Computed values

K2ZrTaS6 (space group Fm-3m) was studied in MACE-MPA-0 (machine-learned potential), where its heat of formation equals -1.10 eV/atom. Within r²SCAN, Mg₃Au₄Al (space group I4/mmm, tetragonal) is found to have a heat of formation of -0.56 eV/atom. La₃LuCo₄Sn₂ (space group Amm2, orthorhombic) was studied in PBEsol, where its heat of formation equals -0.32 eV/atom. TiIr (space group Pm-3m) was studied in r²SCAN, where its DOS near EF (about ±0.2 eV) equals 1.695 states/eV per atom.